First-principles data

- α-cristobalite SiO2(101) with 4.9 single silanols per nm², band of the skeletal bend at C bonded to O and Ru (mixed with the skeletal bend at Ru bonded to seven C and O; antisymmetric Ru-C stretch of C bonded to O and Ru; the 2nd highest in wavenumber of 3 such; one mode per cell) at the reacting site before the step O-Ru(C5H5)(CO)2* + H2O → O-Ru(OH)(CO)2* + CpH (earlier: RuCpEt(CO)2 binds at O-H and loses Et as C2H6), 1.6 nm² cell: r2SCAN+rVV10 (remark: not checked against measurements) IR band intensity per simulation cell (electric field along the surface normal) 0.0 km/mol